DFT results

Q: What does r2SCAN give for C_Ga at the Ga core of the 30° Shockley partial dislocation in gallium(III) arsenide [F-43m, cubic] (Burgers vector 1/6⟨112⟩, line along ⟨110⟩, glide plane (111), core structure: glide set, with its core atoms paired along the line, one defect per 16.0 Å of line) (remark: this method missed its lab check in Si; includes the potential of a charged line, which depends on the cell)?
A: The Eb to the dislocation (Eb > 0 attractive), EF − E_VBM = 0.18 eV is 1.33 eV and the Eb to the dislocation (Eb > 0 attractive), EF − E_VBM = 0.88 eV is 1.45 eV.